| Compound | Symmetry | Case | Theory | Remark | Result |
|---|---|---|---|---|---|
| CdZn5S4Se2 | P3m1 | +1.12% shear strain between [11-20] and [1-100] | Stillinger-Weber (force field) | - | energy relative to the unstrained cell 0.275 meV/atom; shear stress 0.370 GPa |
| Ge2S3Se | Pm | -2% biaxial strain in the (100) plane | r2SCAN+rVV10 | - | energy relative to the unstrained cell 10.75 meV/atom; mean in-plane stress, positive in tension -4.333 GPa |
| rhombohedral CsClF$_{6}$ | R-3 | -1.6% (0001) biaxial strain | optB88-vdW | - | energy relative to the unstrained cell 2.378 meV/atom; mean in-plane stress, positive in tension -0.952 GPa |
| monoclinic OsRb$_{2}$O$_{2}$F$_{4}$ | C2/m | sheared by +0.75% between the [010] and [100] axes | GGA-PBEsol | - | energy relative to the unstrained cell 0.043 meV/atom; shear stress 0.111 GPa |
| CuAuSn | I4/mmm | +4.5% uniaxial strain along [110] | HSE06 hybrid DFT | doubtful | energy relative to the unstrained cell 9.398 meV/atom |
| rhombohedral ZnCd$_{2}$BeTe$_{4}$ | R3m | +3% (0001) biaxial strain | MS0 | - | energy relative to the unstrained cell 13.83 meV/atom; mean in-plane stress, positive in tension 2.367 GPa |
| rhombohedral Ga$_{7}$N$_{2}$P$_{2}$As$_{3}$ | R3m | +1.5% (0001) biaxial strain | SCAN+rVV10 | - | energy relative to the unstrained cell 5.297 meV/atom; mean in-plane stress, positive in tension 2.657 GPa |
| tetragonal Cu$_{2}$Sc$_{2}$Ba$_{3}$O$_{5}$S$_{2}$ | I4/mmm | under uniaxial strain of -1.5% in the [001] direction | MACE-MPA-0 (machine-learned potential) | - | energy relative to the unstrained cell 0.827 meV/atom; uniaxial stress, positive in tension -1.041 GPa |
| B2PAs | P-4m2 | +1.5% shear strain between [100] and [001] | r2SCAN meta-GGA | - | energy relative to the unstrained cell 1.555 meV/atom; shear stress 2.629 GPa |
| Mg2Zn3S5 | R3m | +3.38% shear strain between [1-100] and [11-20] | r2SCAN+D3(BJ) | - | energy relative to the unstrained cell 2.063 meV/atom; shear stress 0.956 GPa |
| InAlWO6 | #163 | +3% equibiaxial strain in (0001), other strain components zero | SCAN+rVV10 | - | energy relative to the unstrained cell 27.66 meV/atom; mean in-plane stress, positive in tension 13.50 GPa |
| Ga3Al2P3Sb2 | Imm2 | -3% biaxial strain in the (001) plane, other dimensions held | PET-OMat-S (machine-learned potential) | - | energy relative to the unstrained cell 20.31 meV/atom; mean in-plane stress, positive in tension -4.822 GPa |
| triclinic Ga$_{2}$ZnSTe$_{2}$Se | P1 | +1.6% (100) biaxial strain | r2SCAN meta-GGA | - | energy relative to the unstrained cell 3.102 meV/atom; mean in-plane stress, positive in tension 1.135 GPa |
| monoclinic ZnSeF | C2 | +2.4% biaxial strain in (001), no Poisson relaxation | r2SCAN+D3(BJ)-ATM | - | energy relative to the unstrained cell 4.980 meV/atom; mean in-plane stress, positive in tension 1.562 GPa |
| rhombohedral boron nitride | - | -1% (0001) biaxial strain | r2SCAN+rVV10 | - | energy relative to the unstrained cell 6.625 meV/atom; mean in-plane stress, positive in tension -11.98 GPa |
| trigonal SnSi$_{3}$ | P3m1 | uniaxial ε_[0001] = -3%, ε$_{⊥}$ = 0 | PET-OMat-S (machine-learned potential) | - | energy relative to the unstrained cell 10.82 meV/atom; uniaxial stress, positive in tension -4.959 GPa |